According to rev-vdW-DF2//r2SCAN+rVV10, the reaction O-[C10H23Si]* + HfCp(NMe2)3 → O-Hf(C5H5)(NMe2)2* + [C10H23Si]NMe2 (HfCp(NMe2)3 = (cyclopentadienyl)tris(dimethylamido)hafnium) at a full inhibitor layer of (dimethylamino)dimethyl(octyl)silane (bound by SiMe2(nOct)(NMe2) + H* → SiC10H23* + C2H7N; 2.8 per nm²) on a-SiO$_{2}$ slab with 4.1 surface OH per nm² (A = 1.45 nm² per cell) (remark: not checked against measurements; a higher saddle may lie on the way; an unconfirmed saddle; one patch of a glass that a learned potential made; the slab has a lower form) has a transition-state energy (relative to the separated reactants) of 2.84 eV and an activation barrier (from the adsorbed state) of 3.84 eV. At the transition-state theory on optB88-vdW//r2SCAN+rVV10 level, tricarbonyl(trimethylenemethane)ruthenium adsorbed on a full inhibitor layer of butylphosphonic acid (bound by BuPO3H2 → PC4H10O3* + ½ H2; 5.4 per nm²), less one molecule per cell, on bare (0001) face of cobalt (supercell area 1.47 nm², p$_{gas}$ = 10 Pa) (remark: not checked against measurements; with estimated vibrations) shows a log10 of the equilibrium fractional coverage by the intact molecule, ignoring reactions (250 °C) of -6.2. At the transition-state theory on HSE06-D3(BJ)//r2SCAN+rVV10 level, the reaction GeCl4 → GeCl3* + Cl* (opening one of the surface's Si-Ge bonds) on Si0.5Ge0.5(100)-(2×1), with one Cl on each dimer atom (1.22 nm² cell, gas at 10 Pa) (remark: r2SCAN+rVV10 missed its lab check on sticking probabilities; a lower path may exist; one random arrangement of the alloy; the product can fall back, so it assumes a further step that takes 1 s) shows a log10 of the net rate per site in s⁻¹, ignoring competing reactions (150 °C) of -30.4, a log10 of the net rate per site in s⁻¹, ignoring competing reactions (250 °C) of -24.5, a log10 of the net rate per site in s⁻¹, ignoring competing reactions (350 °C) of -20.4 and a log10 of the net rate per site in s⁻¹, ignoring competing reactions (450 °C) of -18.0. According to transition-state theory on optB88-vdW//r2SCAN+rVV10, MoCl5 adsorbed on a full inhibitor layer of p-toluidine (bound by toluidine → C7H8N* + ½ H2; 5.6 per nm²) on bare TiN(100) (1.78 nm² cell, gas at 10 Pa) (remark: not checked against measurements; the adsorbed precursor is ionized, so this holds only at about one per cell; with estimated vibrations) has a log10 of the equilibrium fractional coverage by the intact molecule, ignoring reactions (400 °C) of -4.3. According to ωB97M-V//r2SCAN+rVV10, the reaction C4H9S* + H* → BuSH at a full inhibitor layer of butanethiol (bound by BuSH + OH* → C4H9S* + H2O; 3.8 per nm²) on hydroxylated monoclinic HfO$_{2}$(-111) slab with a terminal OH density of 2.3 nm⁻² and a bridging OH density of 2.3 nm⁻² (A = 1.31 nm² per cell) (remark: r2SCAN+rVV10 missed its lab check on layers' densities and losses) has a reaction energy (to the adsorbed products) of 0.67 eV, a reaction energy (to the separated products) of 2.07 eV and a desorption energy of the gaseous product of 1.40 eV. At the transition-state theory on r2SCAN+rVV10 level, the reaction HfCl4 → HfCl3* + Cl* at a full inhibitor layer of 1-octanethiol (bound by OctSH → C8H17S* + ½ H2; 5.7 per nm²) on bare (0001) face of ruthenium (supercell area 1.57 nm², p$_{gas}$ = 10 Pa) (remark: not checked against measurements; from a constrained structure, not a true saddle; the top may be a constrained point on the way into the layer; with estimated vibrations) shows a log10 of the prefactor of the reaction from the adsorbed state in s⁻¹ (250 °C) of 12.4 and a log10 of the rate constant of the reaction from the adsorbed state in s⁻¹ (250 °C) of -17.3. At the transition-state theory on optB88-vdW//r2SCAN+rVV10 level, the reaction O-H* + TiCl4 → O-TiCl3* + HCl at a full inhibitor layer of acetylacetone (enol) (bound by Hacac + OH* → C5H7O2* + H2O; 2.0 per nm²) on a-TiO$_{2}$ slab with 4.1 surface OH per nm² (supercell area 1.46 nm², p$_{gas}$ = 10 Pa) (remark: not checked against measurements; from a constrained structure, not a true saddle; one patch of a glass that a learned potential made; the products lie above the transition state; with estimated vibrations) shows a Arrhenius activation energy of the reaction from the adsorbed state (250 °C) of 0.39 eV, a log10 of the rate constant of the reaction from the adsorbed state in s⁻¹ (250 °C) of 9.3 and a log10 of the reaction probability per collision (250 °C) of 0.0. At the transition-state theory on r2SCAN+rVV10 level, the reaction Ru(C6H6)(chd·H)* + H2 → RuH(C6H6)* + chd·H2 on amorphous MoO3 with 4.1 OH per nm² (a model of molybdenum's native oxide), carrying the product of O-H* + Ru(C6H6)(chd) → O-Ru(C6H6)(chd·H)* (supercell area 1.46 nm², p$_{gas}$ = 10 Pa) (remark: not checked against measurements; a lower path may exist; one patch of a glass that a learned potential made; the precursor's own reaction is doubtful; with estimated vibrations) shows a log10 of the prefactor of the reaction from the adsorbed state in s⁻¹ (250 °C) of 11.4 and a log10 of the rate constant of the reaction from the adsorbed state in s⁻¹ (250 °C) of -3.7. According to r2SCAN+rVV10, the reaction HfCl4 → HfCl3* + Cl* on bare β-Mo2N(001) (A = 1.44 nm² per cell) (remark: r2SCAN+rVV10's magnetism here may be an artefact; the slab has a lower form) has a Bader charge of the reacting Mo atom at the transition state of 0.56 e, a Bader charge of the reacting Hf atom at the transition state of 1.72 e and a Bader charge of the reacting Cl atom at the transition state of -0.67 e. According to rev-vdW-DF2//r2SCAN+rVV10, the reaction Ru(EtCp)2 → C14H17Ru* + H* (by C-H scission; Ru(EtCp)2 = bis(ethylcyclopentadienyl)ruthenium) at a full inhibitor layer of butylsilane (bound by SiH3(nBu) → SiC4H11* + ½ H2; 6.1 per nm²) on bare Cu(111) (1.48 nm² cell) (remark: not checked against measurements; a surface atom is drawn up, over an unknown barrier; from a constrained structure, not a true saddle) has a transition-state energy (relative to the separated reactants) of 4.47 eV, an activation barrier (from the adsorbed state) of 4.91 eV and a shift of the transition-state energy by the inhibitor (inhibited less uninhibited surface, each at its best site) of 4.13 eV. According to RPBE//r2SCAN+rVV10, a full inhibitor layer of (dimethylamino)dimethyl(3,3,3-trifluoropropyl)silane (bound by SiMe2(C2H4CF3)(NMe2) → SiC7H15NF3* + ½ H2) on bare (110) face of molybdenum (2.0 molecules per nm² in a 1.54 nm² surface cell) (remark: r2SCAN+rVV10 missed its lab check on layers' densities and losses) has a mean reaction energy per molecule of 0.95 eV. According to transition-state theory on r2SCAN+rVV10, the reaction Si-H* + MoOCl4 → Si-(MoOCl4·H)* on dimerized Si(100)-(2×1) slab bearing one NH$_{2}$ per dimer along one side of the row and one H per dimer along the other (supercell area 1.18 nm², p$_{gas}$ = 10 Pa) (remark: this method missed its lab check on sticking probabilities; an electron probably moves on adsorption; the product can fall back, so it assumes a further step that takes 1 s; with estimated vibrations) has a log10 of the net rate per site in s⁻¹, ignoring competing reactions (150 °C) of -7.4, a log10 of the net rate per site in s⁻¹, ignoring competing reactions (250 °C) of -6.4, a log10 of the net rate per site in s⁻¹, ignoring competing reactions (350 °C) of -7.2 and a log10 of the net rate per site in s⁻¹, ignoring competing reactions (450 °C) of -8.2. According to optB88-vdW//r2SCAN+rVV10, bis(acetylacetonato)dioxomolybdenum adsorbed on a full inhibitor layer of acetylacetone (enol) (bound by Hacac → C5H7O2* + ½ H2; 2.7 per nm²), less one molecule per cell, on bare (110) face of tungsten (A = 1.48 nm² per cell) (remark: not checked against measurements) has a molecular adsorption energy (negative if bound) of -4.25 eV. According to transition-state theory on HSE06-D3(BJ)//r2SCAN+rVV10, tris(acetylacetonato)rhodium adsorbed on a-Si$_{3}$N$_{4}$ with 4.3 NH$_{2}$/nm² and 4.3 NH/nm² (supercell area 2.33 nm², p$_{gas}$ = 10 Pa) (remark: not checked against measurements; one patch of a glass that a learned potential made; the slab has a lower form) has a log10 of the equilibrium fractional coverage by the intact molecule, ignoring reactions (250 °C) of -4.5. At the r2SCAN+rVV10 level, the reaction MoOCl4 → MoOCl3* + Cl* on clean distorted cubic-phase TaN(100) (A = 1.54 nm² per cell) (remark: a structure isn't fully relaxed; other bonds change too; the ideal slab's distortion is peculiar to this cell) shows a Bader charge of the reacting Ta atom at the transition state of 1.94 e, a Bader charge of the reacting N atom at the transition state of -1.78 e, a Bader charge of the reacting Mo atom at the transition state of 1.33 e and a Bader charge of the reacting Cl atom at the transition state of -0.64 e. At the rev-vdW-DF2//r2SCAN+rVV10 level, the reaction O-[C6H12BO2]* + MoCl5 → O-MoCl4* + [C6H12BO2]Cl at a full inhibitor layer of pinacolborane (bound by HBpin + H* → BC6H12O2* + H2; 2.7 per nm²), less one molecule per cell, on a-Al$_{2}$O$_{3}$ slab with 7.2 surface OH per nm² (A = 1.11 nm² per cell) (remark: not checked against measurements; an unconfirmed saddle; one patch of a glass that a learned potential made; the slab has a lower form) shows a transition-state energy (relative to the separated reactants) of -0.13 eV and an activation barrier (from the adsorbed state) of 0.94 eV. At the transition-state theory on rev-vdW-DF2//r2SCAN+rVV10 level, the reaction MoF6 → MoF5* + F* on GaN(0001) with 0.75 ML OH + 0.25 ML H$_{2}$O on the surface Ga atoms (supercell area 1.05 nm², p$_{gas}$ = 10 Pa) (remark: this method missed its lab check on sticking probabilities; includes a surface proton's move; other bonds change too; the polar slab has an unscreened field; the product can fall back, so it assumes a further step that takes 1 s; the saddle may be that of another motion; the slab has a lower form; with estimated vibrations) shows a log10 of the net rate per site in s⁻¹, ignoring competing reactions (150 °C) of -1.3, a log10 of the net rate per site in s⁻¹, ignoring competing reactions (250 °C) of -0.7, a log10 of the net rate per site in s⁻¹, ignoring competing reactions (350 °C) of -1.7 and a log10 of the net rate per site in s⁻¹, ignoring competing reactions (450 °C) of -3.4. According to r2SCAN+rVV10, HfCl4 adsorbed on a full inhibitor layer of (dimethylamino)trimethylsilane (bound by SiMe3(NMe2) + H* → SiC3H9* + C2H7N; 2.8 per nm²) on wurtzite CoO(0001) with 5.7 bridging OH per nm² (a model of cobalt's native oxide) (1.40 nm² cell) (remark: not checked against measurements) has a molecular adsorption energy (negative if bound) of -0.34 eV. At the transition-state theory on optB88-vdW//r2SCAN+rVV10 level, the reaction Mo(CO)6 → Mo(CO)5* + CO* on clean TiC(100) surface (supercell area 1.21 nm², p$_{gas}$ = 10 Pa) (remark: r2SCAN+rVV10 missed its lab check on sticking probabilities; the saddle may be that of another motion) shows a Arrhenius activation energy of the reaction from the adsorbed state (250 °C) of 0.67 eV, a log10 of the rate constant of the reaction from the adsorbed state in s⁻¹ (250 °C) of 7.6, a log10 of the reverse rate constant in s⁻¹ (250 °C) of 7.4 and a log10 of the forward rate per site in s⁻¹, ignoring the reverse reaction (250 °C) of 2.4. According to r2SCAN+rVV10, Mo(CO)6 adsorbed on clean NiSi(010) facet (space group No. 62 in the Pnma setting, shortest lattice vector b) (A = 1.13 nm² per cell) (remark: the slab has a lower form) has a change in the cell's dipole moment on adsorption (positive if its positive end points outward) of -0.16 e Å, a change in work function on adsorption of 0.27 eV, a zero-point correction to the adsorption energy of -0.01 eV and a harmonic entropy of adsorption (250 °C, 1 bar) of -218 J/(mol K).